Computed values

MgCdInBi in Pmmm, -2.4% uniaxial strain along [001], other dimensions held by r2SCAN meta-GGA (remark: without LO-TO splitting) => ω_max(Γ) 175 cm-1
AuBGeO4 in I-4 by HLE17 (remark: doubtful) => harmonic average of the effective mass of holes over crystal directions 3.485 mₑ
rhombohedral HfZrC2 in #160 by DFT (PBEsol) => frequency of the lowest Γ-point optical mode (negative values denote imaginary frequencies) 54.37 cm-1
hexagonal GaTlSSe in #186, +3.6% equibiaxial strain in (0001) by rVV10 (remark: without LO-TO splitting) => ω_max(Γ) 232 cm-1